Simulation summary

RhSb, (001) film, ≈10 Å thick, Sb → Bi substitution at the outermost Sb sites by r2SCAN meta-GGA => calculated band gap 0.00 eV